First-principles data

Crystal & Space group & Case & Method & Remark & Result \\
\hline
gas-phase dissociation SnMeBr⁻ → SnMe⁻ + Br & - & - & ωB97M-V//ωB97X-D3(BJ) & not checked against measurements & fragmentation energy at 0 K 3.80 eV \\
dimerized Si(100) (2×1) with a monolayer of F, one on each dimer atom & - & surface Si atom (bonded to F and 2 Si, and to O of the adsorbate; 1.4 Å below the adsorbate-free surface's top heavy atom; Si-F 1.61 Å, Si-Si 2.36 Å, Si-adsorbate O 1.61 Å) beside reacted H2O2 (split into 2 × OH (on Si)), θ = 0.85 nm⁻² & HSE06 ΔSCF on r²SCAN+rVV10 geometries & other products may be lower & Si 2p3/2 core ionization energy (relative to the vacuum level of the surface with no adsorbate, calibrated using one experimental peak) 107.47 eV; Si 2p3/2 core-level shift with respect to the substrate line 1.74 eV \\
gaseous tetraethoxohafnium (Hf(OEt)4) & - & O atom (bonded to C and Hf; one of 4 alike), free molecule & r²SCAN on r²SCAN+rVV10 geometries & - & ground-state Bader charge of O -1.25 e; atoms-in-molecules (AIM) charge on O with the core vacancy present and its charge counted -0.70 e; full span of initial-state O 1s XPS shifts within the set of like atoms (highest − lowest) 0.18 eV \\
isolated neutral Sc–Os diatomic system & - & lowest state found, referenced to the free atoms & scalar-relativistic CCSD(T) & not checked against measurements & energy relative to the separated atoms at R = 0.45 Å 2896.2 eV; energy relative to the separated atoms at R = 0.5 Å 2080.7 eV; energy relative to the separated atoms at R = 0.6 Å 1145.1 eV; energy relative to the separated atoms at R = 0.7 Å 654.3 eV; energy relative to the separated atoms at R = 0.8 Å 376.3 eV; energy relative to the separated atoms at R = 0.9 Å 220.0 eV \\
atomic F adsorbed on fluorinated monoclinic HfO2(-111), with 18.3 F per nm² & - & coverage 0.76 per nm² & rev-vdW-DF2//r²SCAN+rVV10 & not checked against measurements; the surface is metastable, as it has a lower form; a bond of the surface opens & binding energy to the surface (negative if bound) -2.39 eV; E$_{ads}$ (vs. ½ F$_2$) -1.21 eV \\
amorphous oxide with a metal composition of In:Ga:Zn = 4:2:3 & - & In atom (neighbours O at 2.09, 2.11, 2.16, 2.18 and 2.20 Å; nearest metal In at 3.22 Å; 4.87 Å from the defect) at an O vacancy (charge +1; the missing O was bonded to 3 In; nearest metals In at 1.9 Å, In at 2.2 Å, In at 2.3 Å, Ga at 3.0 Å and Zn at 3.1 Å) & LAK on r²SCAN geometries & not checked against measurements; a learned potential made the glass; it may ionize in a larger cell; the isotropic part lacks core polarization; this form is never the stable one in HSE06 & isotropic hyperfine constant A$_{iso}$ of ¹¹⁵In 109 MHz; weakest principal hyperfine coupling to the indium-115 nucleus 104 MHz; ¹¹⁵In A-tensor principal value (middle by absolute value) 105 MHz; ¹¹⁵In A-tensor principal value (largest by absolute value) 116 MHz \\
gaseous SnCpCl3 & - & name: trichloro(cyclopentadienyl)tin & ωB97M-V without VV10//ωB97X-D3(BJ) & not checked against measurements & orientationally averaged static electronic polarizability 20.1 Å^3 \\
BCl3 adsorbed on hydroxylated α-Al2O3(0001), with 15.3 bridging OH per nm² & - & coverage 0.73 per nm², intact & r²SCAN+rVV10 & a bond of the surface opens & surface deformation energy 1.37 eV; deformation energy of the adsorbate 2.09 eV; interaction energy between the deformed adsorbate and the deformed surface -4.95 eV; nonlocal vdW term of the adsorption energy -0.35 eV; zero-point vibrational energy difference upon adsorption 0.03 eV; highest-frequency harmonic mode of the adsorbate 945 1/cm \\
clean Mo(110) surface & - & Mo(CO)6 adsorbed on a full inhibitor layer of isopropanol (bound by iPrOH → C3H7O* + ½ H2; 3.9 per nm²), less one molecule per cell,, 1.54 nm² supercell, gas pressure 10 Pa & transition-state theory on r²SCAN+rVV10 & not checked against measurements; with estimated vibrations & log10 θ$_{mol}$,eq (fractional, non-reactive) at 250 °C -10.2 \\
atomic Al adsorbed on Ru(10-15) & - & - & rev-vdW-DF2 & this method missed its lab check & formation energy with solid elemental Al as reference -1.88 eV \\
a-InGaZnO$_4$ (low density, 4.75 g/cc) & - & Ga atom (bonded to 4 O; 3.05 Å from the defect) at an O vacancy holding one H (charge +1; as H on metal; the missing O was bonded to 2 Ga and 1 Zn; nearest metals Zn at 2.0 Å, Ga at 2.5 Å, Ga at 3.3 Å, In at 3.6 Å and In at 3.7 Å) & HSE06 on r²SCAN geometries & such values missed their lab check; a learned potential made the glass; includes a lasting rearrangement of the glass & C_Q(⁷¹Ga) -10.0 MHz \\
rutile-type TiO$_2$–SnO$_2$ superlattice with (110) interfaces & - & 3 and 1 cation planes in turn, stress-free, space group P1, the ideal rutile cell's axes a ≤ b & r²SCAN+rVV10 & this method missed its lab check; the rutile cell can't hold a distortion that may lower it; the cell is polar, so this may be a frozen ferroelectric's response; undoped rutile TiO2 comes out much too soft & soft-mode frequency along the a axis 194 1/cm; soft-mode wavenumber along b 208 1/cm; c-axis soft-mode frequency 36 1/cm; soft-mode fraction of the ionic dielectric tensor component ε$_{ion}$,aa 0.23; proportion of the ionic dielectric response along b arising from the soft phonon 0.41; proportion of the ionic dielectric response along c arising from the soft phonon 0.41 \\
cubic gold & Fm-3m, No. 225 & free-standing 1.19 nm thick (111) film, number of atomic layers N = 5 & PBEsol on rescaled r²SCAN geometries & this method missed its lab check on elements' work functions & electron work function 5.30 eV \\
La-doped wurtzite ZnO with La on 12.5% of cation sites and charge-compensating vacancies on 6.25% of cation sites & - & no applied stress, one SQS realization with cell contents Zn$_{39}$La$_6$O$_{48}$ & DFT-LDA & the same calculation in HSE06 missed its lab check & calculated energy band gap (counting any defect levels) 1.3 eV \\
gas-phase dissociation Zn(NEt2)2⁻ → Zn(NEt2)⁻ + NEt2 & - & - & ωB97M-V//ωB97X-D3(BJ) & not checked against measurements; the ion is at best metastable & fragmentation energy at 0 K 1.55 eV \\
the gas-phase ligand exchange NbBr5 + Al(CH3)3 → Nb(CH3)Br4 + Al(CH3)2Br & - & - & r²SCAN-D4//ωB97X-D3(BJ) & not checked against measurements; one step's saddle wasn't found in DFT & enthalpy of the singlet transition state for step 2 of 2 relative to the separated reactants at 298 K -44.1 kJ/mol \\